A neutral Cd vacancy (site 2 of 2) in BeCd₂MgTe₄ (No. 8) (48 atoms per supercell, pure elements as reference) was studied in r²SCAN+D3(BJ)-ATM+SOC (remark: doubtful: it includes the strain energy of another functional's geometry), where its formation energy E_f equals 2.52 eV.
Within HSE06, a neutral La vacancy in GeLa₂Zn (No. 225) (32 atoms per supercell, pure elements as reference) (remark: doubtful: it includes the strain energy of another functional's geometry) is found to have a formation energy E_f of 1.62 eV.
Within HLE17, the (100) surface of Ga5PSb4 (Imm2) (8.5 Å film) is found to have a CBM depth below vacuum of 4.68 eV.
Fe₂Mn₂Ni₂Pd (No. 44) was studied in PBEsol (remark: doubtful), where its total magnetic moment per atom equals 0.10 Bohr magnetons per atom.
TaNbP2 (Pm) was studied in r2SCAN, where its density ρ equals 9.051 g/cm^3, its average nearest-neighbor distance equals 2.508 Å, its average bond length from Ta to its 7 closest atoms equals 2.619 Å and its average bond length from Nb to its 7 closest atoms equals 2.618 Å.
A (001) thin film of SnZr₃ (≈10-Å-thick layer) was studied in MGGAC, where its DOS within ~0.2 eV of EF equals 1.058 states/eV per atom.
Within r²SCAN+SOC, the Al₂TiV(100) surface (No. 139) (film 5.8 angstroms in thickness) (remark: doubtful) is found to have a largest local magnetic moment (spin contribution) of 2.034 μB and a max. abs. orbital moment on a single atom of 0.023 μB.
La replacing Y in CaSn₂Y (No. 123) (with 25% lanthanum) was studied in AM05, where its DOS within ~0.4 eV of EF equals 0.612 states/eV per atom.
Within PET-MAD-S 1.6 (machine-learned potential), In replacing Al in ordered Ga₀.₇₅Al₀.₂₅Sb (No. 20) (1 out of 4) is found to have a ΔE_sub of 0.13 eV.
LiRbSTeZn (No. 20) was studied in HSE06, where its density ρ equals 3.951 g/cm^3, its average nearest-neighbor distance equals 2.713 Å, its length of lattice vector a equals 6.063 Å, its cell parameter along the b axis equals 14.74 Å, its c-axis lattice parameter equals 5.971 Å and its average bond length from Te to its 4 closest atoms equals 2.736 Å.
Within r²SCAN+D3(BJ), B replacing Sn in 1T-S₂Sn (1 out of 9) is found to have a mean dopant-site bond length (CN = 6) of 2.359 Å and a relative change in volume per atom of -1.431 %.
Within HSE06, a neutral Au vacancy in AuInSnZr (No. 47) (cell size N_atoms = 32) is found to have a DOS within ~0.4 eV of EF of 0.341 states/eV per atom.